Simulation summary

At the DFT-LDA level, SnInAu2 (R3m) (remark: doubtful: it includes the strain energy of another functional's geometry) shows a total-energy difference E − E_Pmmn of 106.9 meV per atom. According to MACE-MPA-0 (machine-learned potential), MoCu3 (Pmmm) (remark: doubtful: it relaxed to a cell whose proportions differ from the given one's by over 8%) has a total-energy difference E − E_Pmmn of -111.3 meV per atom. According to r²SCAN, TlLiO (C2/m) (remark: doubtful: it includes the strain energy of another functional's geometry) has a total-energy difference E − E_Pmmn of 63.55 meV per atom. At the SCAN level, NiPt2Ta (I-4m2) (remark: doubtful: it includes the strain energy of another functional's geometry) shows a total-energy difference E − E_Pmmn of 75.38 meV per atom. At the HSE12s level, RhPd3 (Pmmm) (remark: doubtful: it includes the strain energy of another functional's geometry) shows a total-energy difference E − E_Pmmn of -50.39 meV per atom.